Simulation summary

At the r²SCAN level, a neutral Mo-on-Ti antisite in TiTaMo2 (P4mm) (32-atom cell) shows a D(E) averaged from about 0.4 eV below to about 0.4 eV above EF of 0.898 states/eV per atom. At the MS1 level, a neutral niobium vacancy (site 3 of 3) in tantalum niobium carbide (TaNb₂C₃) (C2/m) (36-atom simulation cell) shows a D(E) averaged from about 0.4 eV below to about 0.4 eV above EF of 0.283 states/eV per atom.